DFT results

MnBi (space group P63/mmc), (11-20) surface, 4.2 Å film by WC => mean density of states in a window of roughly ±0.2 eV centred on E_F 0.657 states/eV per atom, spin polarisation in the vicinity of the Fermi level 3.77 %, highest spin moment of any atom 3.665 μ_B
MgSn3O4 (space group Pmm2), sheet, 2 layers by PBE+D2 => calculated energy band gap 1.13 eV
alpha-vanadium(V) oxide(010) surface, 11.6 Å film by PW91 (remark: doubtful: it includes the strain energy of another functional's geometry) => surface energy 0.58 J m⁻²
Hf2RuNi (space group P4/mmm), (110) surface, 9.1 Å film by GGA-PBEsol (remark: doubtful: it includes the strain energy of another functional's geometry) => surface energy 2.19 J m⁻²